Computed values

vdW-DF3-opt1 run on cubic BaWF6 [No. 225], -2% [001] uniaxial strain (remark: doubtful: the average over energy may be far from the value at the Fermi level itself, and can even change the other way) finished: N(E) within ~0.2 eV of EF = 1.921 states/eV per atom
DFT (PBEsol) run on trigonal Rh2CuAl3 [No. 164] finished: N(E) within ~0.2 eV of EF = 0.463 states/eV per atom, ħω_p (directional average) = 6.263 eV, intraband plasma energy for polarisation parallel to the basal plane = 6.268 eV, ħω_p,c = 6.253 eV, ρ × λ (directional average) = 8.763 10⁻¹⁶ Ω m², ab-plane ρ × λ = 8.884 10⁻¹⁶ Ω m²
DFT (PBEsol) run on trigonal Sc2O2Se [No. 164], [0001] axis strained by -3%, remaining dimensions unchanged finished: lowest zone-center optical phonon frequency (negative if imaginary) = 169.0 cm^-1
DFT (PBEsol) run on rhombohedral Hg5S3SeTe [No. 160] finished: E_form = -0.2 eV/atom